{"formula": "MoN (molybdenum mononitride)", "sg": "Pnma, orthorhombic", "case": "solute Sn atoms, Δμi ≤ 0 and vacancy E_f ≥ 0 as the only bounds on the rich limits, no limits from other compounds", "xc": "RPBE on r2SCAN geometries", "remark": "the same calculation in r2SCAN missed its lab check; the perfect host can distort, which makes this less sure; this route is in doubt", "equilibrium activation energy of diffusion by Mo vacancies, from its most stable site (Mo-rich) [eV]": 2.30, "equilibrium activation energy of diffusion by Mo vacancies, from its most stable site (N-rich) [eV]": 1.86}
{"formula": "amorphous In-Ga-Zn-O (In:Ga:Zn = 1:3:2)", "case": "O atom (bonded to 1 In, 1 Ga and 1 Zn; 2.73 Å from the defect) at an O vacancy with one H 2.1 Å away (charge -1; as H on metal; the missing O was bonded to 1 In, 1 Ga and 1 Zn; the metals nearest to the vacant site are Zn at 1.5 Å, Ga at 1.6 Å, In at 2.4 Å, Ga at 3.1 Å and Zn at 3.3 Å)", "xc": "HSE06 on r2SCAN geometries", "remark": "such values missed their lab check; a learned potential made the glass; the structure isn't a minimum in HSE06; metals trap two of the electrons, and in HSE06 such forms are almost never as stable as charge +1", "quadrupole coupling C_Q of ¹⁷O [MHz]": 4.25}
{"formula": "SiO2 on the polar faces of 4H-SiC", "case": "C atom (bonded to 4 Si at 1.83 to 2.18 Å; 3.1 Å from the defect's centre; 1.3 Å into the 4H-SiC from the interface at the Si face (0001) of 4H-SiC) at a C vacancy (charge -2; 3.8 Å into the 4H-SiC from the interface at the Si face (0001) of 4H-SiC) in a stack", "xc": "HSE06 ΔSCF", "remark": "atoms' shifts narrowly missed their lab check; one small model of the interface", "core-level C 1s binding-energy shift (relative to the same atom without the defect) [eV]": -1.50}
{"formula": "amorphous In-Ga oxide (In:Ga = 1:5)", "case": "O atom (bonded to 3 Ga; 3.48 Å from the defect) at an O vacancy holding two H (charge 0; as two H on metals; the missing O was bonded to 3 Ga; nearest metals Ga at 1.9 Å, Ga at 2.0 Å, Ga at 2.1 Å, Ga at 3.7 Å and Ga at 3.9 Å)", "xc": "r²SCAN", "remark": "such values missed their lab check; a learned potential made the glass", "quadrupole coupling C_Q of ¹⁷O [MHz]": 5.20, "field-gradient asymmetry η": 0.56}
{"formula": "excess Hf atom in non-crystalline Ta39Al14N47", "case": "inserted into the largest voids, then relaxed, average over sites", "xc": "r²SCAN", "remark": "not checked against measurements; a learned potential made the glass; an estimate, as the glass settled further at some sites", "solution energy (against bulk Hf) [eV]": -0.12}
{"formula": "NH2/H-terminated Si(100)-(2×1) (one of each per dimer, all NH2 on the same side of the dimer row)", "case": "surface Si atom (bonded to H and 2 Si, and to C of the adsorbate; 1.6 Å below the adsorbate-free surface's top heavy atom) beside reacted hexafluoroacetylacetone (enol) (inserted into a surface Si-Si bond), adsorption density 0.85 nm⁻²", "xc": "r2SCAN ΔSCF on r2SCAN+rVV10 geometries", "remark": "its lab check passed, but had no case like this; other products may be lower", "core-level Si 2p3/2 binding energy (from the vacuum level of the adsorbate-free surface, calibrated to one measured line) [eV]": 104.09, "core-level Si 2p3/2 binding-energy shift (relative to the substrate's own line) [eV]": 0.85, "initial-state part of the Si 2p3/2 shift (relative to the substrate's own line) [eV]": 0.42, "final-state (screening) part of the Si 2p3/2 shift (relative to the substrate's own line) [eV]": 0.43}
{"formula": "a-Ga-Zn-O (cation ratio Ga:Zn = 1:5)", "case": "metal with a share of the trapped electrons at an O vacancy holding one H (charge -1; with two electrons trapped on metals)", "xc": "LAK on r2SCAN geometries", "remark": "such values missed their lab check; a learned potential made the glass; some sites may ionize in a larger cell; some sites aren't minima in HSE06; most sites are probably less stable than at charge +1", "size of the quadrupole coupling C_Q of ⁶⁷Zn (mean over 31 sites where that is Zn) [MHz]": 23.8, "size of the quadrupole coupling C_Q of ⁶⁷Zn (lowest of 31 sites where that is Zn) [MHz]": 9.8, "size of the quadrupole coupling C_Q of ⁶⁷Zn (highest of 31 sites where that is Zn) [MHz]": 51.1, "scatter (1σ) of the size of the quadrupole coupling C_Q of ⁶⁷Zn (over 31 sites where that is Zn) [MHz]": 11.0, "size of the quadrupole coupling C_Q of ⁶⁷Zn (mean over the 3 sites where it's bonded to 2 O) [MHz]": 42.9, "size of the quadrupole coupling C_Q of ⁶⁷Zn (mean over the 6 sites where it's bonded to 2 O and 1 H) [MHz]": 27.9}
{"formula": "monoclinic ZrO2", "sg": "P21/c", "case": "F on O's site next to Nb on Zr's site, charge +1, spin 1/2, on the O site with 3 Zr at a mean 2.09 Å, about C1 symmetry", "xc": "PBEsol on HSE06 geometries", "net spin on all the F atoms [electrons]": 0.04, "net spin on all the Nb atoms [electrons]": 0.70, "net spin on all the O atoms [electrons]": 0.18, "net spin on all the Zr atoms [electrons]": 0.08}
{"formula": "Ru(0001) (clean surface)", "case": "Zr atom (bonded to 4 N, and to 2 Ru of the surface) of intact adsorbed Zr(NEtMe)4, adsorption density 0.63 nm⁻²", "xc": "PBEsol ΔSCF on r2SCAN+rVV10 geometries", "remark": "not checked against measurements; less sure for a transition metal in a compound", "core-level Zr 3d5/2 binding-energy shift (relative to Zr bonded to 4 N in gaseous Zr(NEtMe)4, after adding the adsorbate-free surface's work function) [eV]": 0.07}
{"formula": "second transition state for Sc–O bond cleavage by aqueous F⁻ in the Sc2O3 cluster model ScCl2(H2O)-OSc(OH)2(H2O)", "case": "3 further explicit waters, etchant at 1 mol/L, a path on which the metal first binds the new group; at this point: Sc-O breaks and H transfer", "xc": "B3LYP-D4/C-PCM", "Sc-O distance (bond to the leaving group) [Å]": 2.490, "magnitude of the imaginary frequency [cm-1]": 750}
{"formula": "the aqueous reaction H2O2 + AlCl2(NH2)(H2O) → AlCl2(ONH2)(H2O) + H2O", "case": "undissociated molecules at 1 mol/L in pure water, no explicit solvent", "xc": "DLPNO-CCSD(T)/CBS//B3LYP-D4 plus ωB97M-V/SMD solvation", "remark": "checked against only a few measurements", "Gibbs energy of reaction at 25 °C [kJ/mol]": -93.9}
{"formula": "amorphous In-Zn oxide (In:Zn = 1:2)", "case": "In atom (bonded to 6 O; 2.57 Å from the defect) at interstitial H (charge +1; as a hydroxyl; nearest metals Zn at 2.3 Å, Zn at 2.4 Å, Zn at 2.5 Å, In at 2.6 Å and Zn at 2.7 Å)", "xc": "r²SCAN", "remark": "not checked against measurements; a learned potential made the glass; includes a lasting rearrangement of the glass; without the cell's charged background, about 0.2 eV higher per unit of positive charge; with the core hole its sign may differ", "initial-state In 1s binding-energy shift (relative to its element's mean in the defect-free film) [eV]": -0.02, "initial-state In 1s binding-energy shift (relative to the same atom without the defect) [eV]": -0.04}
{"formula": "Ge(001)-2×1 surface without adsorbates", "case": "band of the Ge-B stretch of BH2 bonded to two Ge (the lower in wavenumber of 2 such; one mode per cell) at the reacting site after the step BH3(g) → BH2* + H* (at the two atoms of one dimer (bare Ge and bare Ge)), 2.6 nm² surface cell", "xc": "r2SCAN+rVV10", "remark": "other bonds also changed, which the equation doesn't show; the product may have lower forms", "mean length of the stretching bonds [Å]": 2.162, "Cartesian force constant between the bond's two atoms (along the bond) [eV/Å²]": 4.2}
{"formula": "GaP (gallium phosphide)", "case": "rhenium substitutional on gallium (Re_Ga), total magnetic moment 0 μB for q = 0 and 1 μB for q = -1", "xc": "DD-r2SCAN", "transition level above valence band (0/-1) [eV]": 1.82, "transition level below conduction band (0/-1) [eV]": 0.53}
{"formula": "3C-silicon carbide", "sg": "F-43m, cubic", "case": "zinc substitutional on silicon (Zn_Si), total magnetic moment 3 μB for q = +1 and 2 μB for q = 0", "xc": "HISS + one-dimensional multiphonon theory with HSE06 coupling", "remark": "the carrier changes its orbital on the way; from an extrapolated curve; such values missed their lab check badly, and real capture can be far faster", "direct multiphonon capture cross-section at 300 K (hole capture at charge 0) [cm²]": 1.4e-14}
{"formula": "W (tungsten)", "sg": "Pm-3n, cubic", "case": "sulfur interstitial migration", "xc": "r2SCAN+rVV10 + harmonic transition-state theory on rescaled r2SCAN geometries and vibrations", "remark": "not checked against measurements; most of the impurity would be trapped at vacancies, so a measured diffusivity would be lower", "log10 of the diffusivity in m²/s (100 °C)": -17.8, "log10 of the diffusivity in m²/s (400 °C)": -12.6, "log10 of the diffusivity in m²/s (800 °C)": -10.1, "activation energy of diffusion (Arrhenius slope at 400 °C) [eV]": 0.88, "log10 of the diffusion prefactor D0 in m²/s (400 °C)": -6.0}
{"formula": "atomic C coadsorbed with 6.2 preadsorbed I atoms per nm² on Mo(110)", "case": "supercell area of 1.12 nm²", "xc": "RPBE//rev-vdW-DF2", "remark": "the same calculation in rev-vdW-DF2 missed its lab check on clean surfaces", "formation energy (against CH4(g) and H2(g)) [eV]": 1.58, "change in adsorption energy from the clean surface (positive if weaker) [eV]": 0.30}
{"formula": "CdSe", "sg": "P63mc", "case": "In on Cd's site at the I2 stacking fault on (0001), charge +1", "xc": "PBEsol on rescaled r2SCAN geometries (VASP)", "remark": "not checked against measurements; uncertain by about 0.01 eV from the potential step across the fault", "segregation energy (on the site nearest the fault plane, negative if bound, from the side of the polar fault on which the guest's energy is lower) [eV]": 0.025, "segregation energy (on the lowest site near the fault, negative if bound, from the side of the polar fault on which the guest's energy is lower) [eV]": 0.005}
{"formula": "hexagonal lanthanum oxide", "case": "vacancy–zirconium defect pair (Va_O–Zr_La), charge -2, spin 3/2, on the O site with 4 La at a mean 2.39 Å, about C3v symmetry, nucleus: La with 7 O at 2.36 to 2.79 Å, 3.7 Å from the atom with the most spin", "xc": "HSE06", "remark": "hardly checked against measurements for such a metal; the orbital term is left out, and may be large; the isotropic part lacks core polarization", "isotropic ¹³⁹La hyperfine coupling a [MHz]": 57.2, "axial ¹³⁹La hyperfine coupling b (A∥ = a + 2b) [MHz]": 6.65}
{"formula": "2H-tungsten disulfide", "sg": "P6_3/mmc, hexagonal", "case": "nitrogen substitutional on sulfur (N_S), 2H polytype, at the measured lattice, charge -1, C3v symmetry, local vibrational mode: the 2nd highest of 3, 2-fold degenerate", "xc": "RPBE", "harmonic wavenumber [cm-1]": 571}
{"formula": "vacuum-separated Hf0.5Zr0.5O2 (010) slab containing 6 cation planes and constructed from the non-centrosymmetric orthorhombic structure (space group Pca2_1)", "case": "polar axis c, Hf and Zr in alternate planes, 2×1 cell, bare, doped with 2 N for O and 1 O vacancy per 53 Å² cell, dopants in the outermost cation layer", "xc": "r2SCAN on r2SCAN+rVV10 geometries", "remark": "the same calculation in r2SCAN+rVV10 missed its lab check; the doped film is only metastable with the dopants in the middle; includes a rearrangement of a face with the dopants in the middle", "segregation energy from the film's middle (negative if favorable) [eV per N]": -0.101}
{"formula": "wurtzite AlN with Zn on 16.7% of the cation sites and Hf on 16.7% of the cation sites", "case": "(0001) film at -2% biaxial strain, one quasi-random Al32Zn8Hf8N48 cell, uniform polarization reversal through the layered hexagonal structure", "xc": "r2SCAN+rVV10", "volume per cation site (at the transition state) [Å³]": 20.48, "c/a ratio (at the transition state)": 1.514, "calculated band gap (at the transition state) [eV]": 1.68}
{"formula": "a-Ga-Zn-O (cation ratio Ga:Zn = 1:2)", "case": "Ga atom (bonded to 4 O; 3.64 Å from the defect) at interstitial H (charge -1; as H on metal; nearest metals Zn at 1.6 Å, Zn at 2.0 Å, Zn at 2.7 Å, Zn at 2.9 Å and Zn at 3.0 Å)", "xc": "HSE06 on r2SCAN geometries", "remark": "such values missed their lab check; a learned potential made the glass; usually not the lowest form at this charge; includes a lasting rearrangement of the glass", "quadrupole coupling C_Q of ⁷¹Ga [MHz]": 13.7}
{"formula": "neutral Si–N hydrolysis of SiF3-NHSiH3 (Si3N4 cluster model) in water", "case": "extra explicit H2O: 2, medium: pure water, mechanism: associative", "xc": "ωB97M-V/C-PCM//B3LYP-D4", "remark": "this method missed its lab check; ωB97M-V's Si-N barriers are far below those from measured etch rates", "Gibbs energy barrier at 25 °C (largest rise from the reactants or any minimum reached first) [kJ/mol]": 47.8, "log10 of the Eyring rate per bond in s⁻¹ (25 °C, in pure water)": 4.4}